Calculations on a neutral He atom interacting with a neutral Cr atom in vacuum (lowest state found, E(AB) − E(A) − E(B)) with scalar-relativistic LDA (remark: not checked against measurements) yield an interaction energy ΔE_int at 0.6 Å of 73.34 eV, an interaction energy ΔE_int at 0.7 Å of 45.76 eV, an interaction energy ΔE_int at 0.8 Å of 29.24 eV, an interaction energy ΔE_int at 0.9 Å of 18.42 eV, an interaction energy ΔE_int at 1 Å of 11.54 eV and an interaction energy ΔE_int at 1.1 Å of 7.239 eV. With scalar-relativistic r2SCAN, we obtain for a neutral Ne atom interacting with a neutral P atom in vacuum (lowest state found, E(AB) − E(A) − E(B)) (remark: not checked against measurements) an interaction energy ΔE_int at 0.8 Å of 87.01 eV, an interaction energy ΔE_int at 0.9 Å of 51.91 eV, an interaction energy ΔE_int at 1 Å of 32.01 eV, an interaction energy ΔE_int at 1.1 Å of 20.46 eV, an interaction energy ΔE_int at 1.2 Å of 13.60 eV and an interaction energy ΔE_int at 1.3 Å of 9.416 eV. Calculations on a neutral Li atom interacting with a neutral K atom in vacuum (lowest state found, E(AB) − E(A) − E(B)) with scalar-relativistic LDA (remark: not checked against measurements) yield an interaction energy ΔE_int at 2 Å of 0.805 eV, an interaction energy ΔE_int at 2.2 Å of 0.238 eV, an interaction energy ΔE_int at 2.4 Å of -0.179 eV, an interaction energy ΔE_int at 2.6 Å of -0.474 eV and an interaction energy ΔE_int at 2.8 Å of -0.664 eV. With scalar-relativistic Hartree-Fock, we obtain for an isolated pair of neutral Lu and Pt atoms (lowest electronic state found, relative to the separate atoms) (remark: not checked against measurements; lacks spin-orbit coupling, which matters here) an interaction energy ΔE_int at 1.1 Å of 169.8 eV, an interaction energy ΔE_int at 1.2 Å of 104.9 eV, an interaction energy ΔE_int at 1.3 Å of 65.02 eV, an interaction energy ΔE_int at 1.4 Å of 40.01 eV, an interaction energy ΔE_int at 1.5 Å of 24.27 eV and an interaction energy ΔE_int at 1.6 Å of 14.32 eV. With scalar-relativistic r2SCAN, we obtain for a neutral Zn atom interacting with a neutral Cs atom in vacuum (lowest state found, E(AB) − E(A) − E(B)) (remark: not checked against measurements) an interaction energy ΔE_int at 1.3 Å of 52.14 eV, an interaction energy ΔE_int at 1.4 Å of 36.10 eV, an interaction energy ΔE_int at 1.5 Å of 25.31 eV, an interaction energy ΔE_int at 1.6 Å of 17.97 eV, an interaction energy ΔE_int at 1.8 Å of 9.433 eV and an interaction energy ΔE_int at 2 Å of 5.230 eV. With scalar-relativistic PBE0, we obtain for an isolated pair of neutral H and Cs atoms (lowest electronic state found, relative to the separate atoms) (remark: not checked against measurements) an interaction energy ΔE_int at 2 Å of -1.255 eV. Calculations on a neutral Mo atom interacting with a neutral Tc atom in vacuum (lowest state found, E(AB) − E(A) − E(B)) with scalar-relativistic PBE0 (remark: not checked against measurements) yield an interaction energy ΔE_int at 1.3 Å of 33.48 eV, an interaction energy ΔE_int at 1.4 Å of 17.48 eV, an interaction energy ΔE_int at 1.5 Å of 7.842 eV, an interaction energy ΔE_int at 1.6 Å of 2.383 eV, an interaction energy ΔE_int at 1.8 Å of -1.838 eV and an interaction energy ΔE_int at 2 Å of -2.475 eV. Calculations on a neutral Kr atom interacting with a neutral Ba atom in vacuum (lowest state found, E(AB) − E(A) − E(B)) with scalar-relativistic r2SCAN (remark: not checked against measurements) yield an interaction energy ΔE_int at 0.35 Å of 7874.7 eV, an interaction energy ΔE_int at 0.4 Å of 5396.5 eV, an interaction energy ΔE_int at 0.45 Å of 3835.7 eV, an interaction energy ΔE_int at 0.5 Å of 2831.5 eV, an interaction energy ΔE_int at 0.6 Å of 1649.0 eV and an interaction energy ΔE_int at 0.7 Å of 984.8 eV. Calculations on a neutral Cu atom interacting with a neutral Ru atom in vacuum (lowest state found, E(AB) − E(A) − E(B)) with scalar-relativistic PBE0 (remark: not checked against measurements) yield an interaction energy ΔE_int at 2.2 Å of -1.491 eV. Calculations on an isolated pair of neutral H and Li atoms (lowest electronic state found, relative to the separate atoms) with scalar-relativistic PBE0 (remark: not checked against measurements) yield an interaction energy ΔE_int at 0.6 Å of 11.86 eV, an interaction energy ΔE_int at 0.7 Å of 7.227 eV, an interaction energy ΔE_int at 0.8 Å of 4.018 eV, an interaction energy ΔE_int at 0.9 Å of 1.795 eV, an interaction energy ΔE_int at 1 Å of 0.268 eV and an interaction energy ΔE_int at 1.1 Å of -0.766 eV. With scalar-relativistic r2SCAN, we obtain for a neutral Mn atom interacting with a neutral Mo atom in vacuum (lowest state found, E(AB) − E(A) − E(B)) (remark: not checked against measurements) an interaction energy ΔE_int at 2 Å of -0.355 eV and an interaction energy ΔE_int at 2.2 Å of -0.691 eV. Calculations on an isolated pair of neutral F and I atoms (lowest electronic state found, relative to the separate atoms) with scalar-relativistic LDA (remark: not checked against measurements) yield an interaction energy ΔE_int at 1.1 Å of 41.17 eV, an interaction energy ΔE_int at 1.2 Å of 22.25 eV, an interaction energy ΔE_int at 1.3 Å of 10.83 eV, an interaction energy ΔE_int at 1.4 Å of 3.996 eV, an interaction energy ΔE_int at 1.5 Å of -0.027 eV and an interaction energy ΔE_int at 1.6 Å of -2.323 eV. With scalar-relativistic CCSD(T), we obtain for a neutral K atom interacting with a neutral Au atom in vacuum (lowest state found, E(AB) − E(A) − E(B)) (remark: not checked against measurements; less sure, as one determinant describes the pair poorly) an interaction energy ΔE_int at 0.5 Å of 2060.0 eV. With scalar-relativistic LDA, we obtain for a neutral Si atom interacting with a neutral Lu atom in vacuum (lowest state found, E(AB) − E(A) − E(B)) (remark: not checked against measurements) an interaction energy ΔE_int at 0.25 Å of 9371.0 eV, an interaction energy ΔE_int at 0.3 Å of 5928.5 eV, an interaction energy ΔE_int at 0.35 Å of 3942.9 eV, an interaction energy ΔE_int at 0.4 Å of 2734.3 eV, an interaction energy ΔE_int at 0.45 Å of 1949.4 eV and an interaction energy ΔE_int at 0.5 Å of 1410.1 eV. Calculations on a neutral Na atom interacting with a neutral Sc atom in vacuum (lowest state found, E(AB) − E(A) − E(B)) with scalar-relativistic PBE0 (remark: not checked against measurements) yield an interaction energy ΔE_int at 1.5 Å of 9.113 eV, an interaction energy ΔE_int at 1.6 Å of 6.354 eV, an interaction energy ΔE_int at 1.8 Å of 3.269 eV, an interaction energy ΔE_int at 2 Å of 1.751 eV, an interaction energy ΔE_int at 2.2 Å of 0.907 eV and an interaction energy ΔE_int at 2.4 Å of 0.418 eV. Calculations on a neutral As atom interacting with a neutral Kr atom in vacuum (lowest state found, E(AB) − E(A) − E(B)) with scalar-relativistic r2SCAN (remark: not checked against measurements) yield an interaction energy ΔE_int at 0.7 Å of 601.1 eV, an interaction energy ΔE_int at 0.8 Å of 357.2 eV, an interaction energy ΔE_int at 0.9 Å of 225.7 eV, an interaction energy ΔE_int at 1 Å of 148.8 eV, an interaction energy ΔE_int at 1.1 Å of 100.3 eV and an interaction energy ΔE_int at 1.2 Å of 68.09 eV.